| Compound | Space group | System | Functional | Result |
|---|---|---|---|---|
| LaGdCl3 | C2/m, monoclinic | - | r²SCAN+rVV10 | nearest neighbours (Gd–Cl) 2.74 Å; nearest neighbours (La–Cl) 2.90 Å |
| YZrIrO6 | P-31c, trigonal | - | r2SCAN | cohesive energy with spin-orbit coupling 6.26 eV/atom |
| Ca2Ni4InSn3 | P-4m2, tetragonal | Sn-119 Mossbauer data | r2SCAN | mean isomer shift against CaSnO3 or SnO2 1.74 mm/s |
| YCu6Zn6 | Immm, orthorhombic | - | r2SCAN | unscreened plasma energy of free electrons 4.72 eV; least unscreened plasma energy over polarisations 4.56 eV; lowest plasmon 13.01 eV; plasmonic quality −ε1/ε2 at 633 nm 1.2; sunlight absorbed by an opaque piece 24 %; daylight through a 10 nm film 32 % |